{"formula": "niobium vanadium carbide NbV3C2", "sg": "Imma, No. 74", "case": "(013) surface plane", "xc": "r2SCAN", "vacuum work function [eV]": 4.28}